Computed values

crystal & space group & case & theory & average electron effective mass [m0] \\
\hline
MgPbS$_2$ & R3m & - & LDA & 0.51 \\
HfGeSi2O8 & P3m1 & - & revTPSS & 0.67 \\
H$_2$SO$_3$ & P1 & lattice parameters set to H$_2$SeO$_3$ values & rev-vdW-DF2 & 1.48 \\
Hf2SnSiO8 & Cmm2 & - & LDA & 0.44 \\